| Crystal | System | Functional | Remark | Transition-state energy referenced to the reactants at infinite separation [eV] | Activation barrier relative to the adsorbed state [eV] | Change in transition-state energy due to the inhibitor (inhibited − uninhibited, most favorable site on each) [eV] |
|---|---|---|---|---|---|---|
| amorphous SiO2 with 4.1 OH per nm² | reaction O-H* + Ru(cymene)(chd) → O-Ru(chd)(cymene·H)* (Ru(cymene)(chd) = (1,3-cyclohexadiene)(p-cymene)ruthenium) at a full inhibitor layer of bis(dimethylamino)dimethylsilane (bound by SiMe2(NMe2)2 + H* → SiC4H12N* + C2H7N; 2.1 per nm²), 1.45 nm² cell | r2SCAN+rVV10 | not checked against measurements; from a constrained structure, not a true saddle; one patch of a glass that a learned potential made; the slab has a lower form | 1.38 | 2.21 | 1.09 |